Computed values

## hexagonal GeNiTi (P-62m), (10-10) biaxial strain, ε = +1.6%
PBEsol results
theoretical band gap: 0.00 eV

## triclinic C6Cl4F8N2O6 (P-1)
HSE06+D3(BJ) results
theoretical band gap: 5.71 eV

## cubic CuGeRh2 (Fm-3m)
HSE06 results
theoretical band gap: 0.00 eV

## rhombohedral AsAuKLi (R3m)
MN12-SX results
theoretical band gap: 0.00 eV

## Cs2PdSe2 (Immm)
HSE06 results
theoretical band gap: 1.89 eV

## trigonal ordered NbS0.5Se0.5Te (P3m1), ordered, space group P3m1, 4% unlike pairs
HSE06+D3(BJ) results
theoretical band gap: 0.00 eV

## rhombohedral BiCa2O6Os (R-3), -3% biaxial strain parallel to (0001), zero out-of-plane strain
HSE06 results
theoretical band gap: 1.52 eV

## tetragonal Au5GeZn4 (P4/mmm), 8 GPa
r²SCAN results
theoretical band gap: 0.00 eV